In₂Al₂SbAs₃ (P4̄m2), -0.75% uniaxial deformation along [001] by HSE06 (remark: without LO-TO splitting) → highest zone-center phonon 356 cm⁻¹
La₂Ge₂Se (R3̄m) by PBEsol → volume 25.0 Å³ per atom
InGa6P4Sb3 (Cm), on the lattice of InGa6As4Sb3 by HSE06 → calculated smallest direct gap 0.346 eV
Mg₇S₂Se₃Te₂ (R3m), +2% (0001) biaxial strain by vdW-DF-cx → energy relative to the unstrained cell 5.176 meV/atom, mean in-plane stress, positive in tension 1.518 GPa
Cs₅AgCl₄ (cesium silver chloride) (I4/mmm) by r2SCAN → volume 44.9 Å³ per atom
BS (P3̄m1) by rev-vdW-DF2 → volume 13.8 Å³ per atom
SrYGa intermetallic (P4/nmm) by AM05 → density of states within about 0.2 eV of the Fermi level 0.631 states/eV per atom
Mo₂RuNi intermetallic (P4/mmm) by OFR2 → volume 13.6 Å³ per atom